Computed values

Si(100)-(2×1), with one H on each dimer atom, reaction Si-H* + Cu(hfac)(vtms) → Si-Cu(vtms)* + Hhfac (ligand exchange on a hydrogen-ended surface; vtms = vinyltrimethylsilane), 1.18 nm² cell / HSE06-D3(BJ)//r2SCAN+rVV10 (remark: not checked against measurements; crowded by its periodic images) / forward barrier from the adsorbed state: 0.98 eV / transition-state energy relative to the separated reactants: 0.10 eV / E_a,rev (from adsorbed products): 0.19 eV